[MS2] InGaTe₃ (space group P2₁/c, monoclinic) (remark: doubtful: it includes the strain energy of another functional's geometry): formation energy from the elements = -0.27 eV atom⁻¹
[LDA] ScInS₃ (space group P2₁/m, monoclinic), sheet, 1 layer (remark: doubtful: it includes the strain energy of another functional's geometry): formation energy from the elements = -1.34 eV atom⁻¹